Computed values

Al6RuSi2 (10-10) surface (P-62m), 5.8 Å film; DFT (r2SCAN); density of states N(E) averaged over approximately E_F ± 0.2 eV 0.278 states/eV per atom
ScPd5Si (P4/mmm), In substituting for Si, 1 in 4; DFT (r2SCAN); density of states N(E) averaged over approximately E_F ± 0.4 eV 0.248 states/eV per atom
CuRbO2 (Cmcm); HISS; calculated smallest direct gap 4.220 eV
ZnNi9Ti2 (P4/mmm); DFT-PBEsol; a 3.556 Å; c-axis lattice parameter 10.56 Å
Sn2Al3RhLa3 (10-10) surface (P-62m), 12.9 Å film; DFT-PBEsol; E_vac − E_F 3.08 eV
Ni2GeO4 (Fd-3m), Pd substituting for Ni, 1 in 8; hybrid DFT (HSE06); calculated largest E_g near the Fermi energy 2.392 eV; calculated energy separation between the highest filled and lowest empty states 2.392 eV; maximum local spin moment 1.724 μ_B
PtRu3Zr4Ge4 (Pm); DFT (r2SCAN); density of states N(E) averaged over approximately E_F ± 0.4 eV 0.483 states/eV per atom; energy relative to the composition-weighted average of ZrRuGe and ZrPtGe in their Pnma forms -2.400 meV/atom
MgZn2Se2Te (P3m1), neutral Te vacancy (next to 3 Mg and 1 Zn), 48-atom cell, from the pure elements; DFT (r2SCAN); E_form 2.98 eV
SnSc5Te5 (100) surface (C2/m), 12.2 Å film; DFT (r2SCAN); specific surface energy 1.01 J m-2
MgVCo2 (P4/mmm), (110) surface, 8.1 Å film; PET-OMat-S (machine-learned potential); specific surface energy 1.89 J m-2
NiFe3 (0001) surface (R-3m), 5.7 Å film; DFT (LDA) (remark: doubtful: it includes the strain energy of another functional's geometry); specific surface energy 3.41 J m-2
WNi3Zn2 (P4/mmm), (101) surface, 5.1 Å film; MS0 (remark: doubtful: it includes the strain energy of another functional's geometry); specific surface energy 2.37 J m-2
Al3Zr2 (P4/m); DFT (r2SCAN); mean atomic volume 18.6 Å^3/atom
ordered Hf0.75Ti0.25P, slab cut parallel to the (11-20) plane, about 7 Å thick; DFT-PBEsol; E_vac − E_F 4.16 eV
FeRbO6I (P312), neutral O(i) center, 27-atom cell; PBE0-1/3; total magnetic moment per cell 8 μ_B; maximum local spin moment 1.937 μ_B
AlCoLa2O6 (R-3); DFT-PBEsol (remark: without LO-TO splitting); highest phonon wavenumber at q = 0 (without LO–TO splitting) 744 1/cm
Pd2BaGe (R-3m); hybrid DFT (HSE06); density of states N(E) averaged over approximately E_F ± 0.2 eV 0.471 states/eV per atom; average electron speed at the Fermi level 7.091 10⁵ m/s
LaAg2Al2 (Cmme), Pt substituting for Ag (4-fold site), 1 in 12; hybrid DFT (HSE06); substitution energy -1.93 eV
ordered Sn0.375Ge0.625 (Cm), Al(Sn) center (site 3 of 3), 1 in 12; hybrid DFT (HSE06) (remark: doubtful: it includes the strain energy of another functional's geometry); substitution energy 0.08 eV
L12 Pt3Ti (311) surface, 5.9 Å film; PET-MAD-S 1.6 (machine-learned potential); specific surface energy 2.30 J m-2
SnRu5Sc6 (C2/m), La(Sc) center (9-fold site), 1 in 12; hybrid DFT (HSE06); substitution energy 1.86 eV
Hf3TaS4Se4 (Cm); r2SCAN+D3(BJ); density of states N(E) averaged over approximately E_F ± 0.4 eV 0.264 states/eV per atom
WMo2S3Te3 (Cm), sheet, 2 layers; rVV10; cleaving energy 0.64 J m-2
GeAs2, 2D sheet; r2SCAN+D3(BJ)-ATM; electron affinity χ 3.88 eV
Y2PtAs2, (11-20) film, about 8 Å thick (on the ordered crystal's own axes), with Ag for the outermost Pt; DFT-PBEsol; mean nearest-neighbour distance 2.684 Å; distance between the outermost atomic planes 6.911 Å; substituent–host NN distance in the slab 2.578 Å
Mo2Y2O7 (Fd-3m), Bi(Mo) center, 1 in 8; HISS; total magnetic moment per cell 13 μ_B; maximum local spin moment 1.414 μ_B
TiFe3Bi3PbO12 (P1), neutral Pb(Bi) center (site 2 of 3), 40-atom cell, from the pure elements; hybrid DFT (HSE06) (remark: not the ground state); E_form 1.64 eV
AgCuNi4 (P-1); MACE-MPA-0 (machine-learned potential); mean atomic volume 12.2 Å^3/atom
CrBr2 (001) surface (P4_2/mnm), 3.7 Å film; HISS (remark: doubtful: it includes the strain energy of another functional's geometry); specific surface energy 0.21 J m-2
InAlBP3 (Pmn21), (110) surface, 10.5 Å film; hybrid DFT (HSE06); calculated smallest direct gap 1.198 eV
Al2ScLa (P4/mmm); DFT (r2SCAN); a 3.586 Å; c-axis lattice parameter 7.245 Å; volumetric mass density 4.239 g/cm3; mean nearest-neighbour distance 3.033 Å; shortest nearest-neighbor distance 2.938 Å
IrRuMnNb (F-43m); hybrid DFT (HSE06); net spin moment 1.24 μB per atom